{"formula": "amorphous oxide with a metal composition of In:Ga:Zn = 1:1:4", "case": "Zn atom (neighbours O at 1.94, 1.94 and 1.95 Å; H at 1.72 Å; nearest metal Zn at 3.00 Å; 1.72 Å from the defect) at interstitial H (charge 0; as H on metal; nearest metals Zn at 1.7 Å, Zn at 1.8 Å, Ga at 3.1 Å, Ga at 3.2 Å and Zn at 3.7 Å)", "xc": "LAK on r²SCAN geometries", "remark": "a learned potential made the glass; the structure isn't a minimum in HSE06; the isotropic part lacks core polarization; this form is never the stable one in HSE06", "zinc-67 isotropic hyperfine constant [MHz]": 6.8, "zinc-67 principal hyperfine parameter A of smallest magnitude [MHz]": 0.4, "⁶⁷Zn hyperfine tensor eigenvalue of second-largest magnitude [MHz]": -7.0, "principal value of A(⁶⁷Zn) with the largest magnitude [MHz]": 26.9}
{"formula": "amorphous In-Ga-Zn oxide (In:Ga:Zn = 3:1:2)", "case": "Zn atom (neighbours O at 1.92, 1.95, 2.07 and 2.12 Å; H at 1.79 Å; nearest metal In at 3.12 Å; 1.79 Å from the defect) at interstitial H (charge 0; as H on metal; nearest metals Zn at 1.7 Å, Zn at 1.8 Å, Zn at 3.0 Å, In at 3.6 Å and In at 3.7 Å)", "xc": "r2SCAN", "remark": "a learned potential made the glass; the structure isn't a minimum in HSE06; the isotropic part lacks core polarization; this form is never the stable one in HSE06", "zinc-67 isotropic hyperfine constant [MHz]": -68.0, "zinc-67 principal hyperfine parameter A of smallest magnitude [MHz]": -48.0, "⁶⁷Zn hyperfine tensor eigenvalue of second-largest magnitude [MHz]": -68.0, "principal value of A(⁶⁷Zn) with the largest magnitude [MHz]": -87.0}
{"formula": "a-In-Zn-O (cation ratio In:Zn = 1:3)", "case": "Zn atom (neighbours O at 1.89, 1.99, 2.06 and 2.09 Å; nearest metal In at 2.99 Å; 3.25 Å from the defect) at an O vacancy holding two H (charge +1; as two H on metals; the missing O was bonded to 2 In and 2 Zn; nearest metals Zn at 1.8 Å, Zn at 2.4 Å, In at 2.5 Å, In at 2.6 Å and Zn at 2.7 Å)", "xc": "LAK on r²SCAN geometries", "remark": "a learned potential made the glass; the structure isn't a minimum in HSE06; the isotropic part lacks core polarization; this form is never the stable one in HSE06", "zinc-67 isotropic hyperfine constant [MHz]": -7.3, "zinc-67 principal hyperfine parameter A of smallest magnitude [MHz]": -6.4, "⁶⁷Zn hyperfine tensor eigenvalue of second-largest magnitude [MHz]": -7.2, "principal value of A(⁶⁷Zn) with the largest magnitude [MHz]": -8.2}
{"formula": "a-InGaZnO4 obtained at a quenching rate of 270 K ps⁻¹", "case": "Zn atom (neighbours O at 1.93, 1.94, 2.03 and 2.19 Å; nearest metal Ga at 2.87 Å; 2.46 Å from the defect) at an O vacancy (charge +1; the missing O was bonded to 1 In and 3 Zn; nearest metals In at 1.8 Å, Zn at 2.2 Å, Zn at 2.4 Å, Zn at 2.5 Å and Ga at 3.5 Å)", "xc": "LAK on r²SCAN geometries", "remark": "not checked against measurements; a learned potential made the glass; it may ionize in a larger cell; the isotropic part lacks core polarization; this form is never the stable one in HSE06", "zinc-67 isotropic hyperfine constant [MHz]": 16.1, "zinc-67 principal hyperfine parameter A of smallest magnitude [MHz]": 12.3, "⁶⁷Zn hyperfine tensor eigenvalue of second-largest magnitude [MHz]": 14.1, "principal value of A(⁶⁷Zn) with the largest magnitude [MHz]": 21.9}
{"formula": "amorphous In-Ga-Zn oxide (In:Ga:Zn = 1:2:1)", "case": "Zn atom (neighbours O at 1.91, 1.92 and 2.09 Å; nearest metal Zn at 2.92 Å; 1.76 Å from the defect) at an O vacancy (charge +1; the missing O was bonded to 1 Ga and 3 Zn; nearest metals Zn at 1.8 Å, Zn at 1.8 Å, Zn at 2.1 Å, Ga at 2.7 Å and In at 3.5 Å)", "xc": "r2SCAN", "remark": "not checked against measurements; a learned potential made the glass; it may ionize in a larger cell; the isotropic part lacks core polarization; this form is never the stable one in HSE06", "zinc-67 isotropic hyperfine constant [MHz]": 210, "zinc-67 principal hyperfine parameter A of smallest magnitude [MHz]": 202, "⁶⁷Zn hyperfine tensor eigenvalue of second-largest magnitude [MHz]": 204, "principal value of A(⁶⁷Zn) with the largest magnitude [MHz]": 226}
{"formula": "amorphous oxide with a metal composition of In:Ga:Zn = 1:1:2", "case": "Zn atom (neighbours O at 1.90, 1.93 and 1.98 Å; nearest metal Ga at 3.08 Å; 2.06 Å from the defect) at an O vacancy (charge +1; the missing O was bonded to 1 Ga and 3 Zn; nearest metals Ga at 1.6 Å, Zn at 2.0 Å, Zn at 2.1 Å, Zn at 2.3 Å and Zn at 3.3 Å)", "xc": "HSE06 on r²SCAN geometries", "remark": "not checked against measurements; a learned potential made the glass; the isotropic part lacks core polarization; this form is never the stable one in HSE06", "zinc-67 isotropic hyperfine constant [MHz]": 31.3, "zinc-67 principal hyperfine parameter A of smallest magnitude [MHz]": 26.6, "⁶⁷Zn hyperfine tensor eigenvalue of second-largest magnitude [MHz]": 27.5, "principal value of A(⁶⁷Zn) with the largest magnitude [MHz]": 39.7}
{"formula": "amorphous In-Zn oxide (In:Zn = 1:1)", "case": "Zn atom (neighbours O at 1.93, 1.95 and 1.97 Å; nearest metal Zn at 2.74 Å; 1.89 Å from the defect) at an O vacancy (charge +1; the missing O was bonded to 1 In and 2 Zn; nearest metals Zn at 1.7 Å, Zn at 1.9 Å, In at 2.1 Å, Zn at 3.4 Å and Zn at 3.5 Å)", "xc": "HSE06 on r²SCAN geometries", "remark": "not checked against measurements; a learned potential made the glass; the isotropic part lacks core polarization; this form is never the stable one in HSE06", "zinc-67 isotropic hyperfine constant [MHz]": 112, "zinc-67 principal hyperfine parameter A of smallest magnitude [MHz]": 105, "⁶⁷Zn hyperfine tensor eigenvalue of second-largest magnitude [MHz]": 105, "principal value of A(⁶⁷Zn) with the largest magnitude [MHz]": 126}
{"formula": "amorphous In-Ga-Zn oxide (In:Ga:Zn = 1:3:6)", "case": "Zn atom (neighbours O at 1.91, 1.94 and 2.08 Å; nearest metal Zn at 3.00 Å; 1.86 Å from the defect) at an O vacancy (charge +1; the missing O was bonded to 1 In, 1 Ga and 2 Zn; nearest metals Zn at 1.8 Å, Zn at 1.9 Å, Ga at 2.3 Å, In at 2.5 Å and Zn at 2.8 Å)", "xc": "r2SCAN", "remark": "not checked against measurements; a learned potential made the glass; the isotropic part lacks core polarization; this form is never the stable one in HSE06", "zinc-67 isotropic hyperfine constant [MHz]": 243, "zinc-67 principal hyperfine parameter A of smallest magnitude [MHz]": 233, "⁶⁷Zn hyperfine tensor eigenvalue of second-largest magnitude [MHz]": 236, "principal value of A(⁶⁷Zn) with the largest magnitude [MHz]": 261}